DFT results

1. Ba2TbSbO6 (Fm-3m, no. 225), substitutional Gd impurity at the Tb site (Gd_Tb), 1 of 4 replaced: DFT-HSE06 (remark: doubtful) calculated largest spacing between adjacent energy levels near the Fermi level 4.456 eV